orthorhombic Cs1 Fe1 O1 S1 [Ima2] by DFT (r2SCAN) => theoretical density 4.25 g/cm^3, decomposition energy (negative if stable) -1 meV/atom, E_coh 4.23 eV per atom
orthorhombic Br2 Ca4 S1 Si1 [Cccm] by r2SCAN+rVV10 => average volume per atom 27 Å^3/atom
AcNbO4 [I41/a] by DD-r2SCANH with spin-orbit coupling => calculated VBM–CBM gap 7.1 eV
K2ThSe3 [C2/m] by DFT (r2SCAN) => net spin moment 0.0 Bohr magnetons per atom